DFT results

crystal & space group & case & method & d_min(Er–C), q = +1 [Å] & Er dopant offset from the lattice site at q = +1 [Å] & d_min(Er–C), q = 0 [Å] & Er dopant offset from the lattice site at q = 0 [Å] \\
\hline
3C-SiC & F-43m, cubic & Er-on-C substitution & HSE06 hybrid DFT & 2.44 & 0.92 & 2.44 & 0.90 \\